| formula | symmetry | method | result | measured |
|---|---|---|---|---|
| Pd2Au3In3 | P-62m, #189 | r2SCAN+rVV10 | density 13.16 g/cm³; energy above competing phases 7 meV/atom; cohesive energy 3.90 eV/atom; states at Fermi level 0.20 per eV per atom | - |
| Sc3ZrB8 | P6/mmm | r2SCAN | density 4.28 g/cm³; energy above competing phases 4 meV/atom; cohesive energy 6.55 eV/atom; states at Fermi level 0.24 per eV per atom | - |
| TiVS3 | P2_1/m, #11 | r2SCAN | density 3.69 g/cm³; energy above competing phases 52 meV/atom; cohesive energy 5.06 eV/atom; states at Fermi level 0.25 per eV per atom | - |
| Ba2Zn7F18 | P-1, #2 | r2SCAN | density 5.23 g/cm³; energy above competing phases -9 meV/atom; cohesive energy 4.09 eV/atom | - |
| HfCoGe | P-62m | r2SCAN | density 11.31 g/cm³; energy above competing phases -71 meV/atom; cohesive energy 5.62 eV/atom; states at Fermi level 0.24 per eV per atom | - |
| Hf2O | P-31m, #162 | r2SCAN | density 13.53 g/cm³; energy above competing phases 34 meV/atom; cohesive energy 7.09 eV/atom; states at Fermi level 0.23 per eV per atom | - |
| Ag3AsO4 | P-43n, #218 | r2SCAN | density 6.64 g/cm³; energy above competing phases 9 meV/atom; cohesive energy 3.60 eV/atom | density 6.657 g/cm³ |
| HfNbN2 | P4/mmm, #123 | r2SCAN | density 11.13 g/cm³; energy above competing phases 129 meV/atom; cohesive energy 7.12 eV/atom; states at Fermi level 0.43 per eV per atom | - |
| Y3Te2 | R-3m, #166 | r2SCAN | density 5.57 g/cm³; energy above competing phases 63 meV/atom; cohesive energy 4.57 eV/atom; states at Fermi level 0.59 per eV per atom | - |
| In2Ga4O9 | P-3c1 | r2SCAN | density 6.80 g/cm³; energy above competing phases 51 meV/atom; cohesive energy 4.74 eV/atom | - |
| wurtzite MgSe | - | r2SCAN+rVV10 | density 3.29 g/cm³; energy above competing phases 19 meV/atom; cohesive energy 3.71 eV/atom | MgSe (phase not stated): density 4.21 g/cm³, cohesive energy 662 kJ/mol, or 3.43 eV per atom (heats of formation) |
| Ti3GaC4 | Pm-3m, #221 | r2SCAN | density 5.29 g/cm³; energy above competing phases 421 meV/atom; cohesive energy 6.23 eV/atom; states at Fermi level 0.26 per eV per atom | - |